| crystal | space group | functional | (1/ρ)(dρ/dT) at 300 K [% per K] | volume resistivity at 77 K [μΩ cm] | resistivity of a 8 nm nanowire along the most favorable of the three axes at 300 K [μΩ cm] | current-weighted MFP at 300 K [nm] | Drude lifetime τD at T = 300 K [fs] | Wiedemann–Franz electronic thermal conductivity at 300 K [W m-1 K-1] |
|---|---|---|---|---|---|---|---|---|
| TaRh3Al2 | P4/mmm | PBEsol + spin-orbit coupling | 0.35 | 1.6 | 22 | 19 | 20 | 84 |